Simulation summary

| Crystal | Symmetry | Case | Method | Result |
|---|---|---|---|---|
| monoclinic SnHgCu₂Se₂S₂ | C2 | Hᵢ defect | r²SCAN, against HSE06's band edges | ΔE_form(H_i, q = +1) at the VBM 0.85 eV |
| Bi4As2S3 | P-3m1 | interstitial H | r²SCAN+rVV10, against HSE06's band edges | ΔE_form(H_i, q = +1) at the VBM 0.21 eV |
| Hg3CdTe4 | P-43m | interstitial H | r²SCAN+rVV10, against HSE06's band edges | ΔE_form(H_i, q = +1) at the VBM 1.29 eV |
| tetragonal PdSe | P4₂/mbc | Hᵢ defect | r²SCAN, against HSE06's band edges | ΔE_form(H_i, q = +1) at the VBM 0.00 eV |
| tetragonal In₃LiAs₂S₂ | P4̄m2 | Hᵢ defect | r²SCAN, against HSE06's band edges | ΔE_form(H_i, q = +1) at the VBM 0.50 eV |
| CdI2-type SiS₂ | - | Hᵢ defect | r²SCAN+rVV10, against HSE06's band edges | ΔE_form(H_i, q = +1) at the VBM -0.14 eV |
| tetragonal Cd₂OSe | I4̄2d | Hᵢ defect | r²SCAN, against HSE06's band edges | ΔE_form(H_i, q = +1) at the VBM -0.61 eV |
| rhombohedral In₂MgN₂ | R3̄m | Hᵢ defect | r²SCAN, against HSE06's band edges | ΔE_form(H_i, q = +1) at the VBM -0.27 eV |
| triclinic CuAg₂AsO₄ | P1 | Hᵢ defect | r²SCAN, against HSE06's band edges | ΔE_form(H_i, q = +1) at the VBM -0.05 eV |
| tetragonal HgCuAgSiSe₄ | I4̄ | Hᵢ defect | r²SCAN, against HSE06's band edges | ΔE_form(H_i, q = +1) at the VBM 0.80 eV |
| tetragonal PbS₂ | I4/mcm | Hᵢ defect | r²SCAN, against HSE06's band edges | ΔE_form(H_i, q = +1) at the VBM 1.30 eV |
| rock-salt CdS | Fm3̄m | Hᵢ defect | the study of a defect (r²SCAN+rVV10, against HSE06's band edges) | ΔE_form(H_i, q = +1) at the VBM 0.39 eV; ΔH_f of the defect at E_F = E_VBM + E_g/2 in its most favorable growth limit 1.01 eV |
| Cd2Sn2Sb3As | C2 | interstitial H | r²SCAN+rVV10, against HSE06's band edges | ΔE_form(H_i, q = +1) at the VBM 1.22 eV |
| Hg2CdTe3 | Cc | interstitial H | r²SCAN+rVV10, against HSE06's band edges | ΔE_form(H_i, q = +1) at the VBM 1.10 eV |
| orthorhombic ScTeI | Pmmn | Hᵢ defect | r²SCAN+rVV10, against HSE06's band edges | ΔE_form(H_i, q = +1) at the VBM 1.31 eV |
| NaBaSn | Imm2 | interstitial H | r²SCAN, against HSE06's band edges | ΔE_form(H_i, q = +1) at the VBM 0.77 eV |
| triclinic Sn₄Sr₄O₁₁ | P1 | Hᵢ defect | r²SCAN, against HSE06's band edges | ΔE_form(H_i, q = +1) at the VBM -0.34 eV |
| Mg2SnGeN4 | Pmn21 | interstitial H | r²SCAN, against HSE06's band edges | ΔE_form(H_i, q = +1) at the VBM -0.79 eV |
| tetragonal SnHgCuAgSe₄ | I4̄ | Hᵢ defect | r²SCAN, against HSE06's band edges | ΔE_form(H_i, q = +1) at the VBM 0.95 eV |
| tetragonal SnHgCu₂Te₄ | I4̄2m | Hᵢ defect | r²SCAN, against HSE06's band edges | ΔE_form(H_i, q = +1) at the VBM 1.32 eV |
| monoclinic Sb₂Te₃ | C2/m | Hᵢ defect | r²SCAN+rVV10, against HSE06's band edges | ΔE_form(H_i, q = +1) at the VBM 0.96 eV |
| orthorhombic SnCdAsP | I2₁2₁2₁ | Hᵢ defect | r²SCAN+rVV10, against HSE06's band edges | ΔE_form(H_i, q = +1) at the VBM 0.68 eV |
| orthorhombic InAgS₂ | - | Hᵢ defect | r²SCAN, against HSE06's band edges | ΔE_form(H_i, q = +1) at the VBM 0.17 eV |
| CdIn4As4S | R3m | interstitial H | r²SCAN+rVV10, against HSE06's band edges | ΔE_form(H_i, q = +1) at the VBM 1.02 eV |
| monoclinic TcNa₃N₃ | P2₁/c | Hᵢ defect | the study of a defect (r²SCAN, against HSE06's band edges) | ΔE_form(H_i, q = +1) at the VBM -0.24 eV; ΔH_f of the defect at E_F = E_VBM + E_g/2 in its most favorable growth limit 0.94 eV |
| Ho2MgTe4 | Fd-3m | interstitial H | r²SCAN+rVV10, against HSE06's band edges | ΔE_form(H_i, q = +1) at the VBM 1.01 eV |
| monoclinic Sn₃S₄ | C2/m | Hᵢ defect | r²SCAN+rVV10, against HSE06's band edges | ΔE_form(H_i, q = +1) at the VBM 0.10 eV |
| monoclinic ordered Cu₂Hg₀.₆Zn₀.₄SnS₄ | C2 | Hᵢ defect | r²SCAN, against HSE06's band edges | ΔE_form(H_i, q = +1) at the VBM 0.82 eV |
| tetragonal CdBeGe₂As₄ | I4̄ | Hᵢ defect | r²SCAN, against HSE06's band edges | ΔE_form(H_i, q = +1) at the VBM 1.30 eV |
| wurtzite ZnO | P6₃mc | Hᵢ defect | r²SCAN, against HSE06's band edges | ΔE_form(H_i, q = +1) at the VBM -0.62 eV |